First-principles data

Within r²SCAN+rVV10, the reaction SiH2* → SiH* + H* (decomposition of an adsorbed fragment; the group's H moves to a surface Si atom that is two bonds from its site) bridging the two atoms of one dimer (Si and Si) on otherwise clean Si(001)-2×1 (2.36 nm² cell) (remark: the path was followed in a higher electronic state) is found to have a zero-point correction to the reaction energy of -0.02 eV.
The reaction GeCl2(g) → GeCl2* (addition to dangling bonds; the Ge atom bridges the two sites) at the two atoms of one dimer (bare Ge and bare Ge) on otherwise Cl-saturated Si(001)(2×1) (2.36 nm² cell) was studied in r²SCAN+rVV10, where its zero-point correction to the reaction energy (from the separated reactants to the product) equals 0.05 eV.